Computed values

crystal	space group	functional	result
Ca3MnAl3Si2	P-62m	DFT-r2SCAN	ωp 2.56 eV; r.m.s. Fermi speed 4.22 ×10⁵ m/s; ρ·λ 34.4 ×10⁻¹⁶ Ω m²; lowest plasma frequency ωp 2.34 eV; ωp,max 2.66 eV; ρλ product along the best axis 33.1 ×10⁻¹⁶ Ω m²
Ca3Mg7Ag4	#12	DFT-r2SCAN	ωp 4.70 eV; r.m.s. Fermi speed 6.46 ×10⁵ m/s; ρ·λ 15.6 ×10⁻¹⁶ Ω m²; lowest plasma frequency ωp 3.81 eV; ωp,max 5.57 eV; ρλ product along the best axis 11.7 ×10⁻¹⁶ Ω m²
Nb2Rh9Cu	#123	DFT-r2SCAN	ωp 4.83 eV; r.m.s. Fermi speed 3.80 ×10⁵ m/s; ρ·λ 9.15 ×10⁻¹⁶ Ω m²; lowest plasma frequency ωp 3.90 eV; ωp,max 5.24 eV; ρλ product along the best axis 7.86 ×10⁻¹⁶ Ω m²
La4Zn2InAl	#166	DFT-r2SCAN	ωp 2.53 eV; r.m.s. Fermi speed 2.48 ×10⁵ m/s; ρ·λ 24.4 ×10⁻¹⁶ Ω m²; lowest plasma frequency ωp 2.26 eV; ωp,max 2.65 eV; ρλ product along the best axis 21.0 ×10⁻¹⁶ Ω m²
MgCu4Zn	#216	DFT-r2SCAN	ωp 7.56 eV; r.m.s. Fermi speed 9.05 ×10⁵ m/s; ρ·λ 8.37 ×10⁻¹⁶ Ω m²
Ti5CoPd4	#25	DFT-r2SCAN	ωp 3.19 eV; r.m.s. Fermi speed 2.58 ×10⁵ m/s; ρ·λ 13.7 ×10⁻¹⁶ Ω m²; lowest plasma frequency ωp 2.67 eV; ωp,max 3.79 eV; ρλ product along the best axis 9.93 ×10⁻¹⁶ Ω m²
KVS3	#11	r2SCAN+rVV10	ωp 0.34 eV; r.m.s. Fermi speed 1.68 ×10⁵ m/s; ρ·λ 786 ×10⁻¹⁶ Ω m²; lowest plasma frequency ωp 0.12 eV; ωp,max 0.54 eV; ρλ product along the best axis 347 ×10⁻¹⁶ Ω m²
Hf9In2Ga	P4/mmm	DFT-r2SCAN	ωp 3.17 eV; r.m.s. Fermi speed 3.31 ×10⁵ m/s; ρ·λ 17.1 ×10⁻¹⁶ Ω m²; lowest plasma frequency ωp 3.11 eV; ωp,max 3.20 eV; ρλ product along the best axis 16.7 ×10⁻¹⁶ Ω m²
Co2Pt	#71	DFT-r2SCAN	ωp 6.55 eV; r.m.s. Fermi speed 4.55 ×10⁵ m/s; ρ·λ 6.88 ×10⁻¹⁶ Ω m²; lowest plasma frequency ωp 6.13 eV; ωp,max 7.00 eV; ρλ product along the best axis 5.70 ×10⁻¹⁶ Ω m²
Ag4Br3Cl2	#15	r2SCAN+rVV10	ωp 1.74 eV; r.m.s. Fermi speed 1.82 ×10⁵ m/s; ρ·λ 31.8 ×10⁻¹⁶ Ω m²; lowest plasma frequency ωp 0.67 eV; ωp,max 2.33 eV; ρλ product along the best axis 19.8 ×10⁻¹⁶ Ω m²
Ca2Pd4GeSi3	#115	DFT-r2SCAN	ωp 5.36 eV; r.m.s. Fermi speed 6.85 ×10⁵ m/s; ρ·λ 12.0 ×10⁻¹⁶ Ω m²; lowest plasma frequency ωp 3.71 eV; ωp,max 6.02 eV; ρλ product along the best axis 9.19 ×10⁻¹⁶ Ω m²
Ca2PtZn2	#15	DFT-r2SCAN	ωp 3.23 eV; r.m.s. Fermi speed 4.60 ×10⁵ m/s; ρ·λ 24.4 ×10⁻¹⁶ Ω m²; lowest plasma frequency ωp 2.93 eV; ωp,max 3.65 eV; ρλ product along the best axis 21.7 ×10⁻¹⁶ Ω m²